Calculated properties

Crystal & Case & Theory & Remark & Result \\
\hline
slab model of the monoclinic Hf0.5Zr0.5O2 (011) surface (P21/c, free-standing, 8 cation layers) & Hf and Zr in alternate planes, at -1.5% biaxial strain, bare & r2SCAN+rVV10 & not checked against measurements & mean bond length of O bound to 2 cations (at the face with the lower vacuum level) 2.00 Å; mean Bader charge of O bound to 2 cations (at the face with the lower vacuum level) -1.25 e; mean bond length of O bound to 3 cations (at the face with the lower vacuum level) 2.11 Å; mean Bader charge of O bound to 3 cations (at the face with the lower vacuum level) -1.32 e \\
H_O (one H on an O site) in amorphous In-Ga-Zn oxide with In:Ga:Zn = 2:1:2 & charge -1, with H bonded to In at 1.87 Å, Zn at 1.93 Å, and 2.58 Å from the nearest O & r2SCAN & a learned potential made the glass; this method's wavenumbers just missed their lab check & highest harmonic wavenumber of H 1314 cm-1; Bader charge of H -0.45 e \\
bare tungsten(110) & reaction MoCl5 → MoCl4* + Cl* at a full inhibitor layer of C6H6 (bound by C6H6 → C6H5* + ½ H2; 2.7 per nm²), less one molecule per cell,, 1.48 nm² cell, gas at 10 Pa & transition-state theory on rev-vdW-DF2//r2SCAN+rVV10 & not checked against measurements; from a constrained structure, not a true saddle; its electronic state is in doubt; with estimated vibrations & log10 of the rate constant of the reaction from the adsorbed state in s⁻¹ (400 °C) 10.6 \\
gaseous Nb(NtBu)F⁻ & quartet, anion of: (tert-butylimido)fluoroniobium & r2SCAN-D4//ωB97X-D3(BJ) & the doublet is spin-contaminated, so the true gap may differ much; a ground state's spin is unsure & electronic energy of the doublet relative to the quartet 0.23 eV \\
H-terminated Co(0001) with one H atom in every fcc hollow & reaction BuSH → SH* + C4H9* (BuSH = butanethiol), 0.84 nm² cell & RPBE//r2SCAN+rVV10 & not checked against measurements & reaction energy (from the separated reactants to the adsorbed products) 2.40 eV \\
gas-phase reaction ZrCp2Cl2 + HF → ZrCp2FCl + HCl & - & r2SCAN-D4//PBE0-D3(BJ) & not checked against measurements & reaction enthalpy at 298 K -14.7 kJ/mol \\
one N-for-Si substitution 1.5 Å deep in IrSi(011) with Si termination & axes b < a < c, N relaxes off the site & rev-vdW-DF2 & - & height of N above the clean surface's top atoms 0.38 Å; displacement of N from the lattice site 2.01 Å; distance from N to the nearest Si 1.73 Å; distance from N to the nearest Ir 2.01 Å; Bader charge of N -1.26 e; largest displacement of a host atom 1.18 Å \\
dissociation of adsorbed C2 into 2 C adatoms on Al-terminated Al3Ta(110) & - & optB88-vdW//rev-vdW-DF2 & the same calculation in rev-vdW-DF2 missed its lab check; a much lower path may exist & activation barrier from the adsorbed reactant 2.21 eV \\